We ran HSE06 (relaxed in HSE06) on interstitial O in amorphous In-Ga-Zn oxide (In:Ga:Zn = 1:2:1) (at a site where it rests at charge 0 as a peroxide ion, with O bonded to Ga at 1.87 Å, Zn at 2.22 Å, and O bonded to Zn at 1.96 Å, In at 2.15 Å) (remark: a learned potential made the glass; not checked against measurements, and a related check on crystals missed; one site in one model; includes a lasting rearrangement of the glass) and found that its correlation energy U is -0.69 eV.

When interstitial Li near the interface of amorphous Al2O3 on amorphous InGaZn4O7 (1.3 Å into the amorphous Al2O3 from interface 1, bonded to 4 O at charge +1, Fermi level at the VBM of amorphous InGaZn4O7, against bcc Li) is calculated with HISS (remark: one site in one model; a hybrid's energy for a metal is a doubtful reference; not checked against measurements), the ΔHf (q = +1) is -5.23 eV.

We ran ωB97M-V/SMD//B3LYP-D4 on Si-O bond breaking by OH⁻(aq) in SiO2 modeled as a Si(OH)3-OSiH3 cluster (6 additional explicit water molecules, 1 M etchant, associative mechanism) (remark: this method missed its lab check) and found that its gas-phase electronic component of the free-energy barrier at 25 °C is 23.9 kJ mol⁻¹, its implicit solvation term in ΔG‡ (25 °C) is 26.3 kJ mol⁻¹, its ΔZPVE term in ΔG‡ (25 °C) is 0.6 kJ mol⁻¹, its thermal enthalpy term in the activation free energy at 25 °C is -4.1 kJ mol⁻¹ and its contribution of the entropy of activation to ΔG‡ at 25 °C (−TΔS‡) is 9.2 kJ mol⁻¹.

When H-precovered Ru(0001) (11.8 H per nm²) with adsorbed RuF5 (supercell area of 1.02 nm²) is calculated with optB88-vdW//rev-vdW-DF2 (remark: the same calculation in rev-vdW-DF2 missed its lab check on clean surfaces), the E_ads (negative if bound) is -3.19 eV and the shift in adsorption energy vs. the clean surface (positive if weaker) is 1.33 eV.

We ran HSE06 on r2SCAN geometries on an O atom (bonded to 1 In and 2 Ga; 3.94 Å from the defect) at interstitial H (charge -1; as H on metal; nearest metals Ga at 1.5 Å, Ga at 1.7 Å, Ga at 2.9 Å, In at 3.0 Å and In at 3.3 Å) in amorphous In-Ga oxide (In:Ga = 1:1) (remark: such values missed their lab check; a learned potential made the glass; usually not the lowest form at this charge; the sign means little, as η is near 1) and found that its ¹⁷O quadrupole coupling constant (C_Q) is -5.41 MHz.

When an O atom (neighbours Zn at 1.88 Å (which has 4 O), Zn at 1.98 Å (4 O), Zn at 2.12 Å (4 O), In at 2.30 Å (6 O)) in non-crystalline In-Zn oxide of metal composition In:Zn = 1:5 (melt-quench model no. 3, without defects, 1 eV smearing, energy calibration from the experimental ZnO peak position) is calculated with r2SCAN with a full core hole (remark: not checked against measurements; a learned potential made the glass), the O K-edge XAS peak cross-section (1st of 4 peaks) is 0.89 Mb, the σ_peak (O K-edge, 2nd of 4 peaks) is 0.81 Mb, the absolute height of the 3rd of 4 oxygen K-edge absorption peaks is 0.52 Mb and the O K-edge absorption cross section at the 4th of 4 peaks is 0.46 Mb.

When the aqueous cleavage of the Si-Ge bond of SiH-Ge at a corner of a ten-atom cage cut from silicon and capped with H, as on a (111) face, with Si elsewhere (a cluster model of SiGe) by water (alternative direct route with no adduct rather than the lowest route found, in neat water with 3 additional explicit waters) is calculated with PBE0-D3(BJ)/SMD//B3LYP-D4 (remark: this method missed its lab check; rough, as a constrained structure stands in for a saddle; ωB97M-V's barriers for Ge and SiGe are far above those from measured etch rates), the Gibbs free energy barrier at 25 °C (largest rise from the reactants or any preceding minimum) is 134.9 kJ mol⁻¹.

We ran rev-vdW-DF2 on the Nb_Pd defect 1.9 Å below the Pd(100) surface (remark: this method missed its lab check on pure metals) and found that its E_sub (Nb replacing Pd, solid Nb and Pd as references) is -3.08 eV and its E_seg (vs. equivalent site 3.9 Å deep, negative when this site is preferred) is -0.21 eV.

We ran r2SCAN+rVV10 on one Cl guest atom on suspended monolayer graphene with a V2 vacancy in which the 4 rim carbons are replaced by O (remark: bonds of the sheet break open; the atom probably desorbs more easily than it passes) and found that its ΔZPE of the barrier for passing through the sheet, from the landing site is 0.01 eV.

We ran r2SCAN molecular dynamics on one impact of a neutral 25 eV H atom on bare amorphous InGaZnO4 (incident along the normal, on a line that passes 0.86 Å from O 2.0 Å below the top and 1.02 Å from Zn 2.0 Å below the top, slab at 0 K, at the moment of the greatest force on the projectile) (remark: one trajectory, not a mean; a learned potential made the glass) and found that its force acting on the projectile is 14.0 eV/Å, its projectile–nearest O distance is 0.93 angstrom and its projectile kinetic energy is 21.30 eV.

We ran DD-PBE0 on HSE06 geometries on a Nb–Zr defect pair (Nb(Hf)–Zr(Hf)) in m-hafnium(IV) oxide (charge 0, spin 1/2, about C1 symmetry, nucleus: O with 1 Nb at 2.00 Å and 2 Hf at 2.07 to 2.13 Å, 2.0 Å from the atom with the most spin) and found that its ¹⁷O Fermi contact term is 3.91 MHz, its axial component of the ¹⁷O hyperfine tensor, (A∥ − A_iso)/2 is -3.76 MHz and its integrated spin magnetization in the atom's Voronoi volume is 0.028 electrons.

When the gas-phase ion-pair formation e⁻ + Co(NH2)(iPr-amd) → Co(NH2)⁻ + iPr-amd⁺ (rearranged) + e⁻ (iPr-amd: N,N'-diisopropylacetamidinato) is calculated with r2SCAN-D4//ωB97X-D3(BJ) (remark: not checked against measurements), the thermodynamic threshold (T = 0 K) is 8.59 eV.

When the intermediate in the aqueous cleavage of the Si-Si bond of SiF3-SiH2OH (a cluster model of silicon) by HF (3 further explicit waters, etchant at 1 mol/L, associative path; at this point: adduct) is calculated with ωB97M-V/SMD//B3LYP-D4, the Wiberg index of the scissile Si–Si bond to the leaving group is 0.82, the IAO-derived charge of the silicon center is 1.69 e, the net atomic charge of the leaving Si from IAO population analysis is 0.65 e and the Si-O Wiberg bond order (new bond) is 0.29.

When the gas-phase ligand exchange Nb((CH3)3CN)(N(CH3)2)3 + SiH(CH3)3 → NbH((CH3)3CN)(N(CH3)2)2 + Si(CH3)3(N(CH3)2) is calculated with PBE0-D3(BJ)//ωB97X-D3(BJ) (remark: not checked against measurements), the 298 K reaction enthalpy is 34.1 kJ mol⁻¹.

When a Si–vacancy defect pair (Si(In)–V(Ga)) in CuAu-type In0.5Ga0.5As (In and Ga in alternate (001) planes (the real alloy is mostly random), charge -2, atom: As with 1 Si at 2.36 Å, 1 Ga at 2.49 Å and 1 In at 2.63 Å, 2.4 Å from the defect) is calculated with HSE06 ΔSCF on r2SCAN geometries (remark: such values missed their lab check; one k-point can split like atoms by about 0.3 eV), the ΔEB(As 3d) relative to the perfect crystal is -0.59 eV.

We ran HSE06-D3(BJ)//r2SCAN+rVV10 on the reaction AsH3(g) + Cl* → AsH2* + HCl(g) (exchange with a surface group; the molecule's H atom bonds to the surface group's Cl atom, and the rest of the molecule stays on the surface) at a surface Ga atom on otherwise uncovered (110) surface of GaAs (neighbouring As site occupied by H, cell area 1.35 nm²) (remark: not checked against measurements; the barrier may be largely the molecule's release from another site) and found that its activation energy from the adsorbed state is 1.43 eV, its energy of the transition state above the separated reactants is 0.36 eV, its reverse barrier height with respect to the products in their adsorbed state is 0.03 eV and its overall energy barrier including desorption (largest rise from any state to a later one) is 1.80 eV.

When tetragonal (P42/nmc) HfO2 with Y on 9.38% of the cation sites and V on 9.38% of the cation sites (stress-free, one quasi-random Hf26Y3V3O64 cell) is calculated with r2SCAN+rVV10, the volume per cation site is 33.39 Å³.

We ran CCSD(T)//ωB97X-D3(BJ) on cleavage of the ZrF3(NH3)–F bond in gas-phase ZrF4(NH3) (remark: not checked against measurements) and found that its bond dissociation energy at 0 K is 6.84 eV.

We ran HSE06 at r2SCAN's lattice on an Al–Zr defect pair (Al(Y)–Zr(Y)) in C-type yttrium sesquioxide (charge +1, C1 symmetry, local vibrational mode: the highest of 2 found about its light atoms, mainly a stretch of O-Al) (remark: its lab check passed, but had no case like this; the structure may be metastable in r2SCAN) and found that its harmonic frequency ω is 674 1/cm.

When substitutional K on the Al site (K(Al)) in rhodium aluminide (RhAl) in Pm-3m, #221 is calculated with PBEsol on r2SCAN geometries (remark: not checked against measurements), the solution energy of K relative to bulk K and bulk Al is 5.44 eV.

We ran r2SCAN ΔSCF on r2SCAN+rVV10 geometries on a Si atom (bonded to 3 C and N) of intact adsorbed SiMe3(NMe2) on pristine Si0.5Ge0.5(100) with buckled dimers in a p(2×2) arrangement (0.82 nm⁻² coverage) (remark: its lab check passed, but had no case like this; one random arrangement of the alloy) and found that its BE(Si 2p3/2) relative to E_vac of the surface prior to adsorption (single-line experimental calibration) is 106.60 eV, its EB(Si 2p3/2) − EB(substrate Si 2p3/2) is 2.39 eV, its initial-state Si 2p3/2 chemical shift referenced to the substrate signal is 0.75 eV and its ΔBE_final(Si 2p3/2) vs. substrate peak is 1.64 eV.

We ran ωB97M-V/C-PCM//B3LYP-D4 on the aqueous cleavage of the Mo-O bond of MoO2(OH)-OMoO2OH (a cluster model of MoO3) by HF2⁻ (6 further explicit waters, etchant at 1 mol/L, a path on which the metal first binds the new group) (remark: this method missed its lab check; includes the metal's uptake of water; the metal may hold too few waters; forms with a further bridge, which can be much lower, were left out) and found that its Gibbs free energy of the reactant complex relative to the separated reactants at 25 °C is -49.1 kJ mol⁻¹, its ΔG of TS1 for Mo-F bond formation at 25 °C with respect to the separate reactants is -32.6 kJ mol⁻¹, its G(first intermediate) − G(separated reactants) at 25 °C (intermediate with the bond intact and a new non-water group on the metal) is -73.8 kJ mol⁻¹, its Gibbs free energy of TS2 (Mo–F bond formation with H transfer) relative to the separated reactants at 25 °C is -39.7 kJ mol⁻¹, its relative Gibbs energy ΔG of INT2 (bond uncleaved, incoming non-water group bound to the metal, 25 °C, separated reactants as zero) is -67.8 kJ mol⁻¹ and its ΔG(separated reactants → Mo-O cleavage TS3) at 25 °C is -43.0 kJ mol⁻¹.

We ran rev-vdW-DF2 on solid La(hmds)(C5Me5)2 (6 formula units per primitive cell of the P-3 molecular crystal) and found that its dens. is 1.352 g/cm^3, its lattice constant a is 17.694 Å and its lattice constant c is 15.485 Å.

We ran PBEsol ΔSCF on r2SCAN+rVV10 geometries on a Cl atom (bonded to Si; accepting 2 H bonds from O; one of 2 alike) of intact adsorbed SiH2Cl2 on (0001) face of AlN with three quarters of its outermost aluminum atoms bound to OH and the remainder to H2O (1.00 nm⁻² coverage) (remark: not checked against measurements; the slab has an unscreened polarization field; the surface is metastable, as it has a lower form; at best metastable, as a reacted form is lower; a bond of the surface opens) and found that its Cl 2p3/2 core-level shift (CLS) from the line of Cl bound to Si in gas-phase SiH2Cl2 is -3.21 eV.